Computed values

Crystal, Space group, System, Functional, Relative change in volume ΔV/V_0 [%]
rhombohedral ZrOHI, R-3m, at 4 GPa, r2SCAN+D3(BJ), -6.226
tetragonal Mg2SnSiN4, I-42m, at 4 GPa, r²SCAN, -2.297
MoN, P63/mmc, at 6 GPa, r²SCAN, -1.557
hexagonal lanthanum indium oxide, P63/mmc, at 16 GPa, r²SCAN, -8.876
tetragonal AlHf4N4, I4/m, at 8 GPa, r²SCAN, -3.390
tetragonal VRu2Zn, P4/mmm, at 4 GPa, r²SCAN, -1.614
Au2CuSbSe4, I-42m, at 1.5 GPa, r²SCAN, -2.239
trigonal In3Al3NP5, P3m1, at 3 GPa, r²SCAN, -3.231
Hg2ZnSe3, P3m1, at 4 GPa, GGA-PBEsol, -6.176
tetragonal BaCaAg2Te2F2, P4mm, at 2 GPa, r²SCAN, -3.564
trigonal ZnHfN2, P3m1, at 20 GPa, r²SCAN, -7.872
tetragonal magnesium sulphide, P42/mnm, at 2 GPa, r²SCAN, -3.474
tetragonal BCl, P42/nmc, at 0.5 GPa, HSE06+D3, -7.565
tetragonal CsNaLiTaS4, I-4, at 1 GPa, r²SCAN, -3.737
hexagonal Ta2NiAl3, P63/mmc, at 20 GPa, r²SCAN, -8.707
trigonal InAl2N3, P3m1, at 3 GPa, r²SCAN, -1.598